## Ru substituting for one Si atom at a depth of 3.4 Å in Si/Ti-terminated TiSi(210), axes b < c < a
rev-vdW-DF2 results
remark: this method missed its lab check on pure metals
substitution energy (Ru taken from solid Ru, Si returned to solid Si): 1.39 eV
segregation energy (from the like site 5.0 Å deep, negative if this site is favored): -0.14 eV

## In substituting for one Si atom at a depth of 5.1 Å in Si/Ti-terminated Ti5Si3(0001)
RPBE on rescaled rev-vdW-DF2 geometries results
remark: the same calculation in rev-vdW-DF2 missed its lab check on pure metals; run without spin, though it may be magnetic
substitution energy (In taken from gaseous InH3 minus 3/2 H2, Si returned to solid Si): 0.61 eV